Within HSE, a complex of Ga-site Fe and N-site As (FeGa–AsN) in wurtzite GaN (charge +1, spin 2, about C3v symmetry, nucleus: Ga with 4 N at 1.94 to 1.95 Å, 3.25 Å from the atom with the most spin, mean of 6 alike) (remark: may be spin-contaminated) is found to have a ⁶⁹Ga quadrupole coupling constant of -5.72 MHz, a quadrupolar asymmetry parameter ηQ of 0.65, a site spin magnetisation (Voronoi-cell integration) of 0.010 electrons, a s-projected spin magnetization within the atom's PAW sphere of 0.002 electrons, an integrated p spin density inside the atomic PAW sphere of 0.006 electrons and an integrated d spin density inside the atomic PAW sphere of 0.004 electrons.